When cleavage through a sheet of Rh on Ir sites in the (111) plane of Ir in Fm-3m (3.91 Rh per nm² or 1 per 4 primitive cells of the plane, neutral cell, cut between atomic planes 2.22 Å apart) is calculated with PBEsol on rescaled r2SCAN geometries (remark: not checked against measurements), the relaxed work of separation (both faces together) is 5.32 J/m².